Calculated properties

Ag<sub>2</sub>ThAu<sub>2</sub>Se<sub>4</sub> in C2/m, no. 12 was studied in r²SCAN, where its volume equals 23 Å³/atom.
La<sub>2</sub>PtPdP<sub>2</sub> in P-6m2, no. 187 was studied in rMS-RPBEl, where its volume equals 21 Å³/atom.
CsRb2InBr3Cl in Pm (-1.6% biaxial strain in the (001) plane) was studied in sX-LDA, where its calculated minimum direct energy gap equals 3.724 eV.
Cd<sub>3</sub>HgSe<sub>2</sub>STe in Cm, no. 8 was studied in r²SCAN, where its hole effective mass (harmonic mean over directions) equals 0.182 m₀, its largest normal-mode wavenumber at the simulation cell's Brillouin-zone center equals 250.3 cm-1 and its ΔH<sub>mix</sub> relative to Cd<sub>3</sub>HgSe<sub>3</sub>Te (Cm) and Cd<sub>3</sub>HgS<sub>3</sub>Te (Cm) equals 0.531 meV per atom.
Within r²SCAN, ScTiP<sub>2</sub> in R-3m, no. 166 (at 10 gigapascals) is found to have a change in cell volume of -6.934 %.
K<sub>2</sub>Li<sub>2</sub>HfSe<sub>4</sub> in C2/m, no. 12 was studied in SOGGA, where its calculated minimum direct energy gap equals 0.902 eV.
Within HSE12, CdZn<sub>4</sub>STe<sub>4</sub> in Imm2, no. 44 is found to have a m<sub>e</sub>* of 0.13 m₀.
Sn2AsSe in R-3m was studied in LDA, where its enthalpy of formation equals -0.2 eV/atom.
Within r²SCAN, MgZnK<sub>2</sub>F<sub>6</sub> in Fm-3m, no. 225 is found to have a theoretical density of 3.621 g cm⁻³, a nearest-neighbor distance averaged over all atoms of 2.159 Å, a unit cell dimension a of 8.027 Å and a mean K-site bond distance (CN = 12) of 2.838 Å.
ScInW<sub>2</sub>O<sub>8</sub> in P-3m1, no. 164 was studied in PBEsol, where its arithmetic mean of the Voigt and Reuss shear moduli equals 17.40 GPa, its Hill Young's modulus E<sub>H</sub> equals 45.15 GPa, its elastic tensor component C<sub>11</sub> equals 90.16 GPa, its elastic tensor component C<sub>12</sub> equals 44.26 GPa and its elastic tensor component C<sub>13</sub> equals 18.52 GPa.
SrMgPdSi<sub>2</sub> in I-4m2, no. 119 was studied in r²SCAN+D3(BJ)-ATM, where its enthalpy of formation equals -0.6 eV/atom.
L12-ordered Ni<sub>3</sub>Co ((001)-plane biaxial strain: +2.4%) was studied in PET-OMat-S (machine-learned potential), where its energy relative to the unstrained structure equals 8.342 meV per atom and its average in-plane normal stress (+ tensile, − compressive) equals 4.878 GPa.
Cu<sub>2</sub>Zn<sub>3</sub>O<sub>5</sub> in R3m, no. 160 was studied in SevenNet-0 (machine-learned potential), where its volume equals 12 Å³/atom.
Within LDA, ZrNi<sub>3</sub>B in Pm-3m, no. 221 is found to have an enthalpy of formation of -0.4 eV/atom.
Within PBEsol, CaMnRhP<sub>2</sub> in I-4m2, no. 119 is found to have an enthalpy of formation of -1.0 eV/atom.
YCrF<sub>6</sub> in R-3, no. 148 was studied in HSE06, where its net magnetic moment μ equals 0.4 Bohr magnetons per atom.
Within HSE06, Cd<sub>3</sub>NCl<sub>2</sub>I in Pm, no. 6 is found to have a m<sub>e</sub>* of 0.23 m₀.
TiAg2Sb in P4/mmm (on the lattice of TiCu2Sb) was studied in BLYP, where its electronic DOS in a window of about ±0.2 eV centered on the Fermi energy equals 0.531 states/eV per atom and its average electron speed at the Fermi level equals 3.957 10⁵ m/s.
In<sub>2</sub>GaTeSe<sub>2</sub> in P3m1, no. 156 was studied in rVV10, where its volume equals 31 Å³/atom.
Within vdW-DF-C09, Pb<sub>4</sub>SSe<sub>2</sub>Te in R3m, no. 160 (remark: doubtful) is found to have a hole effective mass (harmonic mean over directions) of 0.122 m₀.
Within HSE06, RbAgSe in P4/nmm is found to have a calculated minimum direct energy gap of 1.407 eV.
Within DSH+SOC, YWN<sub>3</sub> in R3c, no. 161 (at 2.5 gigapascals) is found to have a calculated minimum direct energy gap of 2.362 eV.
V<sub>2</sub>Pd<sub>5</sub>Pt in I4/mmm, no. 139 was studied in r²SCAN (remark: not the ground state), where its softest optical mode frequency at q = 0 (negative if unstable) equals 48.95 cm-1.
orthorhombic Bi<sub>2</sub>SiO<sub>5</sub> in Cmc2<sub>1</sub>, no. 36 (-2% strain applied along the [100] axis) was studied in r²SCAN+D3(BJ)-ATM+SOC, where its volume equals 14 Å³/atom.
CaSnSe<sub>2</sub> in R-3m, no. 166 (in the unit cell of SrSnSe<sub>2</sub>) was studied in GW (G₀W₀@r²SCAN), where its calculated minimum direct energy gap equals 1.728 eV.
Within PBEsol, ScTaO<sub>4</sub> in I-4m2, no. 119 is found to have a softest optical mode frequency at q = 0 (negative if unstable) of 108.9 cm-1, a relative permittivity ε<sub>r</sub> (electronic contribution, averaged over directions) of 4.803, a lattice thermal conductivity at room temperature, averaged over x, y and z of 12.24 W/mK, a lattice contribution to the thermal conductivity normal to the c axis at room temperature of 16.24 W/mK, an average lattice thermal conductivity of the isotopically pure crystal at room temperature of 12.25 W/mK and a static refractive index n(0) averaged over directions of 2.192.
Within HSE06, V<sub>4</sub>CrFe in P4/mmm, no. 123 ((001)-plane biaxial strain: -1%) (remark: without LO-TO splitting) is found to have a highest phonon wavenumber at q = 0 (without LO–TO splitting) of 380 cm-1.
Within r²SCAN, SrCaTe<sub>2</sub> in R3m, no. 160 is found to have an E − E(P4/mmm) of 61.17 meV per atom.
CdZnGaAl2 in I4mm was studied in HSE06 (remark: doubtful: it includes the strain energy of another functional's geometry), where its enthalpy of formation equals 0.1 eV/atom.
Within HSE06, Ni<sub>2</sub>CuAl in I4/mmm, no. 139 ((001)-plane biaxial strain: +1%) is found to have a volume of 11 Å³/atom.
HfMoS<sub>3</sub>Te in P3m1, no. 156 (at 4 gigapascals) was studied in rev-vdW-DF2, where its softest optical mode frequency at q = 0 (negative if unstable) equals 35.08 cm-1.
Within HSE06, KSnH in Ama2, no. 40 ((001)-plane biaxial strain: -2%) is found to have a softest optical mode frequency at q = 0 (negative if unstable) of -39.68 cm-1.